Simulation summary

Task: estimate the r²SCAN result for Mn3FeV2Al2 in Fmmm (remark: doubtful; without LO-TO splitting).
Answer: highest Γ-point phonon frequency 370 cm-1

Task: estimate the HSE06 result for Co2BO3F in R-3c (remark: not the ground state).
Answer: theoretical band gap 4.20 eV

Task: estimate the HSE06+D3 result for antimony(III) fluoride in P63 (at a pressure of 4 GPa).
Answer: mass density 5.070 g cm⁻³, mean nearest-neighbor separation 1.998 Å and average of the 3 shortest interatomic distances from the Sb site 1.998 Å
Measurements on SbF3 (orthorhombic, Ama2) at ambient pressure find a density of 4.379 g/cm³ (294 K).

Task: estimate the PBEsol result for CrPt4Ni3 in I4/mmm ([001] axis strained uniaxially by -2.4%).
Answer: average DOS within approximately ±0.2 eV of the Fermi level 1.462 states/eV per atom, spin polarisation of the electronic states near the Fermi level 2.00 %, maximum local spin moment 2.094 Bohr magnetons, E_MCA (positive: easy axis, negative: easy plane) -0.296 meV per atom, uniaxial magnetocrystalline anisotropy constant K_u (positive for easy axis) -3.681 MJ/m³ and μ_orb of the most magnetic element 0.073 Bohr magnetons

Q: What does MS1 give for ordered Mg0.5Cd0.5S in P3m1 (+2% equibiaxial strain in (10-10))?
A: The volume per atom is 24.8 A^3/atom.

Q: What does r²SCAN give for ordered Ta0.2Nb0.8Ru in P2/m (at a pressure of 5 GPa)?
A: The theoretical band gap is 0.00 eV.

Q: What does MACE-MPA-0 (machine-learned potential) give for Sc8VCu2 in C2/m (remark: without LO-TO splitting)?
A: The highest Γ-point phonon frequency is 223 cm-1.

Q: What does r²SCAN give for Fe2Mn in Cmcm?
A: The incompressibility is 317 GPa.

Q: What does LDA (VWN) give for NiCo in Pm-3m?
A: The magnetization M is 1.12 μB/atom.
When Co0.5Ni0.5 (alloy, Fm-3m) is measured, the saturation moment per atom is 1.14 μB.

Task: estimate the revTPSS result for WMnAs in P4/nmm (remark: not the ground state).
Answer: average DOS within approximately ±0.2 eV of the Fermi level 0.732 states/eV per atom, spin polarisation of the electronic states near the Fermi level -37.69 % and maximum local spin moment 3.318 Bohr magnetons

Q: What does PBEsol give for Pt2Zn in P63/mmc?
A: The average DOS within approximately ±0.2 eV of the Fermi level is 0.714 states/eV per atom.

Task: estimate the PBEsol result for Rb2PdF3I in Amm2.
Answer: volume per atom 23.0 A^3/atom

Q: What does PBEsol give for Zr6RuGa2 in P-62m?
A: The formation energy per atom is -0.46 eV/atom.

Task: estimate the r²SCAN+rVV10 result for Co2MnNi6 in C2/m.
Answer: average DOS within approximately ±0.2 eV of the Fermi level 0.848 states/eV per atom, spin polarisation of the electronic states near the Fermi level -68.02 % and maximum local spin moment 3.507 Bohr magnetons

Task: estimate the GFN1-xTB (tight binding) result for Ge4Si3C in R3m (-3% equibiaxial strain in (11-20)).
Answer: average DOS within approximately ±0.2 eV of the Fermi level 0.116 states/eV per atom, strain energy per atom 15.95 meV per atom and average of the two in-plane principal stresses (tension taken as positive) -4.464 GPa

Task: estimate the PET-OMAD-S (machine-learned potential) result for La3Rh2CdGa2 in Amm2.
Answer: volume per atom 23.0 A^3/atom

Task: estimate the PBEsol result for NaBaZnBi in F-43m.
Answer: Hill-averaged shear modulus G_H 11.86 GPa, Hill-averaged Young's modulus 30.92 GPa, C11 42.54 GPa, C12 18.07 GPa and C44 11.62 GPa

Task: estimate the HSE06 result for Cu2CoAl4 in P4/mmm.
Answer: softest optical mode frequency at q = 0 (negative if unstable) 139.9 cm-1

Task: estimate the r²SCAN result for SnPtSSe3 in Pm.
Answer: theoretical minimum direct energy gap 1.062 eV

Task: estimate the r²SCAN+rVV10 result for ordered MoS0.5Se1.5 in Cm.
Answer: formation energy per atom -0.69 eV/atom

Q: What does PBEsol give for UO3 in P212121 (remark: without LO-TO splitting)?
A: The highest Γ-point phonon frequency is 774 cm-1.

Q: What does sX-LDA give for NdAs2O4Cl in P4/mmm?
A: The maximum local spin moment is 2.684 Bohr magnetons.

Q: What does r²SCAN give for cubic TiS2 in Fd-3m (+1.12% shear strain between [001] and [110])?
A: The reflectance (589 nm) is 44.14 %, the RI at 589 nm is 2.501, the extinction coefficient at 589 nm is 2.377, the RI at 193 nm is 0.975 and the extinction coefficient at 193 nm is 1.779.
When unstrained TiS2 (P-3m1) is measured, the refractive index is 3.7.

Task: estimate the RPA@r²SCAN result for YCoMn in Pmma (remark: doubtful: it includes the strain energy of another functional's geometry).
Answer: formation energy per atom 0.07 eV/atom

Q: What does r²SCAN give for Nb2MoO8 in Cmm2 (+3% biaxial strain in (001), no Poisson relaxation)?
A: The hole conductivity effective mass (directional harmonic mean) is 2.489 m_0 and the average of the two in-plane principal stresses (tension taken as positive) is 13.64 GPa.

Q: What does r²SCAN-L give for C6H6IP in P21/m?
A: The theoretical minimum direct energy gap is 2.982 eV.

Task: estimate the HSE06 result for PuOs2Si2 in I4/mmm.
Answer: average DOS within approximately ±0.2 eV of the Fermi level 0.377 states/eV per atom, spin polarisation of the electronic states near the Fermi level -2.22 % and maximum local spin moment 4.857 Bohr magnetons

Task: estimate the rSCAN result for LuRu in Pm-3m.
Answer: average DOS within approximately ±0.2 eV of the Fermi level 0.883 states/eV per atom and ⟨v_F⟩ 5.606 10⁵ m/s

Task: estimate the HSE06 result for PbTiAs2O8 in C2/m (+4.5% biaxial strain in (010), no Poisson relaxation).
Answer: theoretical band gap 4.19 eV

Q: What does r²SCAN give for Fe2Co2Al3Si in P4/mmm?
A: The average DOS within approximately ±0.2 eV of the Fermi level is 0.615 states/eV per atom, the spin polarisation of the electronic states near the Fermi level is -46.33 % and the maximum local spin moment is 0.483 Bohr magnetons.

Task: estimate the PBEsol result for Li9BiSb2 in Immm (+1.5% biaxial strain in the (001) plane, other dimensions held).
Answer: softest optical mode frequency at q = 0 (negative if unstable) 37.61 cm-1

Task: estimate the EAM (force field) result for CsCl-type iron monoaluminide (under +1.5% shear between [001] and [110]).
Answer: strain energy per atom 0.598 meV per atom and shear stress component 0.950 GPa